Computed values

Crystal; Symmetry; Case; Functional; Remark; Calculated electronic band gap [eV]; expt.
MoRh; No. 123; -; HISS; -; 0.0; MoRh (phase not stated): band gap 0 eV (a metal, no gap)
MgZn2Te3; P3m1; -; M06-HF; -; 7.4; -
Ga2Al3Sb5; R3m; at 4 GPa; mTASK; -; 1.6; -
In6AlN7; R3m; -; r²SCAN; -; 0.2; -
ordered GaP₀.₅Sb₀.₅; No. 26; -; HSE; -; 0.9; -
Lu₂BiSbO₆; No. 146; -; DSH; -; 5.4; -
Al₂SnSe; No. 122; +3% isotropic strain within the (110) plane; evGW0@r2SCAN; -; 1.4; -
Zr2CO; R-3m; -; HSE; -; 0.0; -
TiMo4; R-3m; on the lattice of CrMo4; HSE; -; 0.0; -
LaZr₃; No. 123; -; r²SCAN; -; 0.0; -
AgLiZnTe₂; No. 156; keeping the NaLiZnTe₂ lattice; CAM-B3LYP; -; 3.8; -
WMoIrCo; No. 47; +2.4% isotropic strain within the (001) plane; HISS; -; 0.0; -
AlBN2; Pmn21; -0.5% biaxial strain in the (001) plane; GLLB-SC; -; 7.0; -
SrHfF₆; No. 166; -; HSE; -; 9.0; -
In₂C₃N₆; No. 155; -; DFT-LDA; -; 1.9; -
LaY2Cd; P4/mmm; -; WC; -; 0.0; -
Mo₆GaGe; No. 200; -; HSE; -; 0.0; -
Hf2Ti2SSe7; P3m1; -; HSE06+D3(BJ); -; 0.3; -
BaCu₄As₂; No. 65; -1.2% isotropic strain within the (100) plane; HSE12s+SOC; -; 0.0; -
CuPt-ordered InAlP2; R3m; -; GGA-PBEsol; -; 1.3; Al0.5In0.5P (alloy, F-43m): smallest direct gap 2.61 eV (film, 6e+17 carriers per cm³, p-type cladding layer in laser structure, photoreflectance)
SrCaPt₂Ga; No. 44; -; SCAN+rVV10; -; 0.0; -
Cs₂MgH₄; No. 139; uniaxial strain ε = -0.8% along [100]; DD-RSH-CAM; -; 5.2; -
CsAg₂RhF₆; No. 148; -; MS2; -; 2.2; -
Sr4GeSn; R-3m; -; HSE; -; 0.8; -
Ca2HgP2; I4/mmm; on the lattice of Sr2HgP2; HSE; -; 1.1; -
RuPSe; P21/c; -; HSE; -; 0.8; -
Ga₂Ge₂O₇; No. 12; -; SCAN0; -; 5.6; -
PbSbTe₃; No. 11; -; rVV10; -; 0.0; -
geikielite (MgTiO₃); -; uniaxial [11̄00] strain of -3.6%, laterally clamped; HSE; -; 5.3; unstrained MgTiO3 (R-3): band gap 3.7 eV (298 K)
SnSiC₃; No. 166; -; HSE; -; 0.0; -
ordered Sc₀.₂₅In₀.₅Al₀.₂₅N; No. 65; -; HSE; -; 2.2; -
ordered GeS₀.₂Se₀.₄Te₀.₄; No. 160; -; ωB97X; doubtful: the k-mesh, or the interpolation on it, may be too coarse; 5.8; -